First-principles data

r2SCAN meta-GGA run on Co2MnN3 [Imm2, #44], (051) face finished: surface energy σ = 1.47 J m⁻²